Simulation summary

Compound; Symmetry; System; Functional; Remark; Highest phonon wavenumber at q = 0 (without LO–TO splitting) [cm^-1]
NbMo4; R-3m; on the lattice of VMo4; DFT-HSE06; without LO-TO splitting; 283
Cr6AlGaN2; Fm-3m, No. 225; -; DFT-PBEsol; without LO-TO splitting; 744
half-Heusler HfPtGe; F-43m, No. 216; P = 10 GPa; DFT-r2SCAN; without LO-TO splitting; 202
Cs2Li4AsSb; Pmm2; -; PBEsol+D3(BJ)+SOC; without LO-TO splitting; 455
CaCuPtSi2; I-4m2; +2.4% biaxial strain in the (001) plane, other dimensions held; PET-OMAD-S (machine-learned potential); without LO-TO splitting; 362
La8AgAuAl2; I4/mmm; -; DFT-PBEsol; without LO-TO splitting; 225
Ta2WMoC2; Pm, No. 6; -; DFT-PBEsol; without LO-TO splitting; 712
Ti4PtAg; P4/mmm; -; MACE-MPA-0 (machine-learned potential); without LO-TO splitting; 301
Hg2SnSiAs4; I-42m; -; DFT-PBEsol; without LO-TO splitting; 372
Ba2LaAsO6; Fm-3m; -; DFT-r2SCAN; without LO-TO splitting; 742
La6MoO12; R-3, No. 148; +0.75% equibiaxial strain in (10-10); DFT-PBEsol; without LO-TO splitting; 704
Ti2Cr; Cmcm, No. 63; under uniaxial strain of +2.4% in the [010] direction; HISS; without LO-TO splitting; 324